Computed values

PET-OMat-S (machine-learned potential) predicts that a neutral S-on-Te antisite (next to 3 Sb) in a sheet of GeSb2S2Te2 (28-atom cell, from the pure elements) has an energy of formation of -0.23 eV. SevenNet-0+D3(BJ) (machine-learned potential) gives a neutral Ge-on-Si antisite (site 2 of 2) in GeSi3O8 [Cmmm] (24-atom cell, from the pure elements) an energy of formation of 3.28 eV. r²SCAN+rVV10 gives a neutral vacancy on the nitrogen sublattice (VN) (site 5 of 5) in In2Ga3N5 [#160] (30-atom supercell, elemental reference states) an energy of formation of 3.76 eV. r²SCAN gives a neutral S vacancy (site 3 of 3) in NbWS3Se [P3m1] (24-atom cell, from the pure elements) (remark: doubtful: it includes the strain energy of another functional's geometry) an energy of formation of 2.45 eV. LDA gives a neutral Sb vacancy (site 3 of 5) in Ga6AsSb5 [P3m1] (36-atom cell, from the pure elements) (remark: doubtful) an energy of formation of 2.56 eV. MACE-MPA-0 (machine-learned potential) predicts that a neutral Ge vacancy in stannite Cu2ZnGeS4 [I-42m] (32-atom cell, from the pure elements) has an energy of formation of 2.85 eV. r²SCAN gives a neutral Th vacancy in ThRhAl [P31m] (27-atom cell, from the pure elements) an energy of formation of 3.90 eV. LDA predicts that the neutral hydrogen self-interstitial (H_i) in ε-zirconium dihydride [#139] (supercell of 24 atoms, under hydrogen-rich conditions) (remark: doubtful: it includes the strain energy of another functional's geometry) has an energy of formation of 0.08 eV. PET-OMat-S+D3(BJ) (machine-learned potential) predicts that a neutral Al interstitial in In4AlPAs4 [Cm] (30-atom cell, from the pure elements) has an energy of formation of 2.21 eV. r²SCAN+D3(BJ) gives a neutral selenium-on-sulfur antisite (SeS) in Hf3SSe2Te3 [#156] (36-atom supercell, elemental reference states) an energy of formation of 0.45 eV. PBEsol gives a neutral As vacancy in SbAs [R3m] (32-atom cell, As-rich) an energy of formation of 1.44 eV. SevenNet-l3i5 (machine-learned potential) gives a neutral Sb-on-Al antisite in AlSb [F-43m] (32-atom cell, Sb-rich) an energy of formation of 1.10 eV. PET-OMat-S (machine-learned potential) predicts that a neutral vacancy on the gallium sublattice (VGa) (site 3 of 3) in ScGa3O6 [#146] (40-atom supercell, elemental reference states) has an energy of formation of 9.00 eV. rev-vdW-DF2 predicts that a neutral Se-on-S antisite in Al2SeS [P-6m2] (32-atom cell, from the pure elements) (remark: doubtful: it includes the strain energy of another functional's geometry) has an energy of formation of 0.59 eV. MACE-MPA-0 (machine-learned potential) gives a neutral phosphorus-on-aluminum antisite (PAl) in InAlPSb [#156] (36-atom supercell, elemental reference states) an energy of formation of 1.58 eV. SevenNet-0 (machine-learned potential) gives a neutral tantalum-on-niobium antisite (TaNb) in TaNbP4 [#8] (36-atom supercell, elemental reference states) an energy of formation of 0.11 eV. MS2 predicts that a neutral Ga vacancy (site 4 of 4) in Ga2AlN3 [Cm] (24-atom cell, from the pure elements) (remark: doubtful: it includes the strain energy of another functional's geometry) has an energy of formation of 6.79 eV. PBE+D3(BJ) predicts that a neutral vacancy on the magnesium sublattice (VMg) in magnesite (magnesium carbonate) (40-atom supercell, elemental reference states) (remark: doubtful: it includes the strain energy of another functional's geometry) has an energy of formation of 9.32 eV. PBEsol gives a neutral vacancy on the tellurium sublattice (VTe) (site 3 of 6) in CdZn5Te6 [#1] (24-atom supercell, elemental reference states) an energy of formation of 3.13 eV. r²SCAN predicts that the neutral oxygen interstitial (O_i) in Mo6InAs [#200] (32-atom supercell, elemental reference states) has an energy of formation of 0.94 eV. PBE gives a neutral vacancy on the aluminum sublattice (VAl) (site 2 of 3) in Ga2Al3Sb5 [#8] (30-atom supercell, elemental reference states) (remark: doubtful) an energy of formation of 2.30 eV. PBEsol predicts that a neutral vacancy on the oxygen sublattice (VO) (3-fold site) in monoclinic hafnium oxide [#14] (supercell of 24 atoms, under hafnium-rich conditions) has an energy of formation of 1.16 eV. PBEsol predicts that a neutral H vacancy in ThCu2H2 [P6/mmm] (30-atom cell, from the pure elements) has an energy of formation of 0.54 eV. PET-OMat-S (machine-learned potential) predicts that a neutral sulfur-on-selenium antisite (SSe) in SbTaS2Se2 [#187] (24-atom supercell, elemental reference states) (remark: doubtful: it includes the strain energy of another functional's geometry) has an energy of formation of -0.36 eV. SevenNet-l3i5 (machine-learned potential) gives the neutral titanium self-interstitial (Ti_i) in TiSnSe4 [#164] (24-atom supercell, elemental reference states) (remark: doubtful: it includes the strain energy of another functional's geometry) an energy of formation of -1.99 eV. LDA gives a neutral tellurium-on-lead antisite (TePb) in PbSnTe2 [#166] (28-atom supercell, elemental reference states) (remark: doubtful) an energy of formation of 1.25 eV. MACE-MPA-0 (machine-learned potential) gives a neutral phosphorus-on-gallium antisite (PGa) (site 2 of 3) in AlGa3B2P6 [#6] (24-atom supercell, elemental reference states) an energy of formation of 1.27 eV. PBE gives a neutral vacancy on the nitrogen sublattice (VN) in ε-dititanium nitride [#136] (supercell of 24 atoms, under nitrogen-rich conditions) an energy of formation of 4.21 eV. PBEsol gives a neutral vacancy on the chromium sublattice (VCr) in CaCrF4 [#140] (24-atom supercell, elemental reference states) an energy of formation of 0.62 eV. MACE-MPA-0 (machine-learned potential) gives a neutral Sc vacancy (site 1 of 3) in ScInN2 [Pmm2] (24-atom cell, from the pure elements) an energy of formation of 6.82 eV. revTPSS predicts that a neutral vacancy on the sulfur sublattice (VS) in a sheet of molybdenum disulfide (biaxial ε∥ = +1.2%, cell size 36 atoms, S-rich chemical potentials) (remark: doubtful: it includes the strain energy of another functional's geometry) has an energy of formation of 3.00 eV. r²SCAN predicts that the neutral boron interstitial (B_i) in ThCr2Si2-type BaPd2As2 (25-atom supercell, elemental reference states) (remark: doubtful: it includes the strain energy of another functional's geometry) has an energy of formation of 0.84 eV.